Simulation summary

r2SCAN+rVV10 run on Ga2AlSbTe6 in P1 finished: volume = 32.5 Å3/atom
r²SCAN run on Y₂Zn₂TaN₅ in No. 12 finished: volume = 13.1 Å3/atom
r²SCAN run on Fr₂CsScF₆ in No. 225, (111) face (remark: perhaps lowered by a distortion) finished: specific surface energy = 0.54 J/m²
r²SCAN run on Ti₂Mn₂GaC₃ in No. 194 finished: ΔE_f = -0.58 eV per atom
r²SCAN run on W₂CuSn in No. 129 finished: calculated density = 13.74 g cm⁻³, signed distance to the hull of all other phases (positive above) = 277 meV per atom, cohesive energy (E_coh) = 5.50 eV per atom, DOS at E_F = 0.25 per eV per atom
r2SCAN+U run on Zn₃CoO₄ in No. 26 finished: G = 40 GPa, modulus of elasticity in tension = 110 GPa
ab initio molecular dynamics (r2SCAN, at a learned potential's melting point) run on PdZn₁₁ in No. 194, temperature: melting, phases: both finished: AIMD crystal volume at the calculated melting temperature = 14.58 Å3/atom
r²SCAN run on BaPbAc₂Ni₂Ru₂O₁₂ in No. 148 finished: volume = 12.6 Å3/atom